Calculated properties

monoclinic ScHf3Al8 (Cm), Cd replacing Al (Cd_{Al}) (site 2 of 4), sublattice concentration 1/24 by HSE06 -> DOS near EF (about ±0.4 eV) 0.291 states/eV per atom
rhombohedral PdNi3Ga3Al (R3), neutral antisite Ni on the Al sublattice (Ni_{Al}), 32 atoms/cell by r2SCAN+rVV10 -> DOS near EF (about ±0.4 eV) 0.472 states/eV per atom